hexagonal MoP in P-6m2, hexagonal, +3.6% [11-20]/[0001] shear strain by DFT (PBEsol) => lowest zone-center optical phonon frequency (negative if imaginary) 378.5 cm⁻¹
tetragonal AgCu<sub>2</sub>Ir in P4/mmm, tetragonal by r2SCAN meta-GGA => lowest zone-center optical phonon frequency (negative if imaginary) 29.17 cm⁻¹
C6Br4O6Ru2 in C2/m, at 2 GPa by r²SCAN+D3(BJ) => lowest zone-center optical phonon frequency (negative if imaginary) 38.74 cm⁻¹
orthorhombic AlNi in Pmmn, orthorhombic by r2SCAN meta-GGA => lowest zone-center optical phonon frequency (negative if imaginary) 109.0 cm⁻¹
Ca2RhCuGa in Imm2 by r2SCAN meta-GGA => lowest zone-center optical phonon frequency (negative if imaginary) 103.6 cm⁻¹
tetragonal AgCuGeTe<sub>4</sub>Zn in I-4, tetragonal, ε<sub>biax</sub> = +1.5% in the (001) plane, all other strains zero by MACE-MPA-0 (machine-learned potential) => lowest zone-center optical phonon frequency (negative if imaginary) 41.83 cm⁻¹
gamma-P3N5 in Imm2, at 8 GPa by DFT (PBEsol) => lowest zone-center optical phonon frequency (negative if imaginary) 268.6 cm⁻¹, lattice thermal conductivity (κ<sub>xx</sub> + κ<sub>yy</sub> + κ<sub>zz</sub>)/3 at room temperature 103.0 W m-1 K-1, κ<sub>l</sub>,avg (300 K, no isotope scattering) 103.3 W m-1 K-1
trigonal Cd<sub>5</sub>Se<sub>2</sub>Te<sub>4</sub>Zn in P3m1, trigonal by r2SCAN meta-GGA => lowest zone-center optical phonon frequency (negative if imaginary) 19.45 cm⁻¹
InGa3As2Sb2 in R3m, +3% biaxial strain in the (11-20) plane, other dimensions held by PET-OMat-S (machine-learned potential) => lowest zone-center optical phonon frequency (negative if imaginary) 22.72 cm⁻¹
hcp Fe in P63/mmc, +0.75% biaxial strain in the (11-20) plane by EAM (force field) => lowest zone-center optical phonon frequency (negative if imaginary) 93.70 cm⁻¹
Hf4Si2CN in P-3m1 by PET-MAD-S 1.6 (machine-learned potential) => lowest zone-center optical phonon frequency (negative if imaginary) 62.47 cm⁻¹
zircon-type LuO<sub>4</sub>V in I4<sub>1</sub>/amd, tetragonal, -1.2% [001] uniaxial strain by r2SCAN meta-GGA => lowest zone-center optical phonon frequency (negative if imaginary) 94.09 cm⁻¹, mean electronic dielectric constant ε<sub>∞</sub> 4.141, directionally averaged long-wavelength refractive index 2.035, birefringence (n<sub>e</sub> − n<sub>o</sub>) 0.178
orthorhombic Al<sub>2</sub>B<sub>2</sub>GaN<sub>5</sub> in Imm2, orthorhombic by optPBE-vdW => lowest zone-center optical phonon frequency (negative if imaginary) 180.8 cm⁻¹
rhombohedral S<sub>5</sub>SeSn<sub>3</sub> in R3, rhombohedral by r²SCAN+rVV10 => lowest zone-center optical phonon frequency (negative if imaginary) 73.02 cm⁻¹
rutile GeO<sub>2</sub>, +1.5% [001]/[100] shear strain by MACE-MPA-0 (machine-learned potential) => lowest zone-center optical phonon frequency (negative if imaginary) 159.5 cm⁻¹
orthorhombic Cu<sub>3</sub>La<sub>6</sub>Ni in Amm2, orthorhombic by DFT (PBEsol) => lowest zone-center optical phonon frequency (negative if imaginary) -33.25 cm⁻¹
tetragonal BIn<sub>2</sub>P<sub>3</sub> in I-4m2, tetragonal, +3% [001] uniaxial strain by r2SCAN meta-GGA => lowest zone-center optical phonon frequency (negative if imaginary) 58.47 cm⁻¹, lattice thermal conductivity (κ<sub>xx</sub> + κ<sub>yy</sub> + κ<sub>zz</sub>)/3 at room temperature 14.68 W m-1 K-1, κ<sub>ph</sub>(300 K) perpendicular to the c axis 15.57 W m-1 K-1, κ<sub>l</sub>,avg (300 K, no isotope scattering) 14.75 W m-1 K-1
rhombohedral CsF<sub>6</sub>I in R-3, rhombohedral, (10-10)-plane biaxial strain: +2% by r2SCAN meta-GGA => lowest zone-center optical phonon frequency (negative if imaginary) -85.90 cm⁻¹, mean electronic dielectric constant ε<sub>∞</sub> 2.288, directionally averaged long-wavelength refractive index 1.513
AgCdAlTe3 in Cm by DFT (PBEsol) => lowest zone-center optical phonon frequency (negative if imaginary) 29.07 cm⁻¹
wurtz-stannite Cu<sub>2</sub>MgS<sub>4</sub>Si, (001)-plane biaxial strain: +1% by r2SCAN meta-GGA => lowest zone-center optical phonon frequency (negative if imaginary) 61.26 cm⁻¹, mean electronic dielectric constant ε<sub>∞</sub> 5.991, directionally averaged long-wavelength refractive index 2.448
orthorhombic AuC<sub>2</sub>N<sub>3</sub> in Cmcm, orthorhombic, (001)-plane biaxial strain: +1.2% by HSE06+D3 => lowest zone-center optical phonon frequency (negative if imaginary) 13.16 cm⁻¹
rhombohedral Al<sub>2</sub>CaO<sub>6</sub>Sn in R3, rhombohedral by MACE-MPA-0 (machine-learned potential) => lowest zone-center optical phonon frequency (negative if imaginary) 166.4 cm⁻¹
rhombohedral H<sub>2</sub>PdSr in R-3m, rhombohedral by vdW-DF-cx => lowest zone-center optical phonon frequency (negative if imaginary) 99.21 cm⁻¹
tetragonal AsBaCdH in P4/nmm, tetragonal by DFT (PBEsol) => lowest zone-center optical phonon frequency (negative if imaginary) 65.02 cm⁻¹